Calculated properties

Within DFT-r2SCAN, silver iron oxide [No. 15] is found to have a magnetization M of 1.2 μB per atom. Within DFT-PBEsol, TiRhAs [No. 216] is found to have a bulk modulus of 173 GPa. Within DFT-PBEsol, the V_Te⁰ defect (site 2 of 2) in Rh2Te [No. 157] (supercell of 27 atoms) is found to have an electronic density of states near the Fermi level (within about 0.4 eV) of 0.868 states/eV per atom. Within DFT-r2SCAN, the Zr_V⁰ defect in Zr2VAl3 [No. 166] (supercell of 24 atoms) is found to have an electronic density of states near the Fermi level (within about 0.4 eV) of 0.797 states/eV per atom. Zr3NiO [No. 63] was studied in DFT-r2SCAN, where its atomic volume equals 16 Å³ per atom. A neutral Ca vacancy in CaMg2LaAg4 [R-3m] (32-atom cell, from the pure elements) was studied in DFT (LDA) (remark: doubtful: it includes the strain energy of another functional's geometry), where its E_form equals 1.9 eV. The Be_Cu defect in stannite copper cadmium tin selenide (sublattice concentration 1/10) was studied in DFT-PBEsol, where its theoretical highest occupied to lowest unoccupied eigenvalue gap equals 0.000 eV. S substituting for P in NiAs-type AlP [P63/mmc] (1 in 24) was studied in DFT-r2SCAN, where its substitution energy E_sub equals -1.3 eV. NbO [Pm-3m] was studied in PBEsol+DMFT, where its largest long-lived d-shell local moment in the paramagnetic state equals 0.081 μ_B and its largest instantaneous d-shell magnetic moment equals 1.580 μ_B. Within vdW-DF3-opt1, LaRhPdIn2(100) [No. 129] (6.8 Å thick layer) (remark: doubtful: it includes the strain energy of another functional's geometry) is found to have a γ_surf of 1.2 J/m^2. Within r²SCAN+SOC, the Hf_Ti defect in Pb2TiNbO6 [No. 123] (sublattice concentration 1/4) is found to have an electronic density of states near the Fermi level (within about 0.4 eV) of 0.356 states/eV per atom. Within N12, the Mo_Fe defect in iron monoboride [No. 63] (sublattice concentration 1/12) (remark: doubtful: it includes the strain energy of another functional's geometry) is found to have a substitution energy E_sub of 0.6 eV.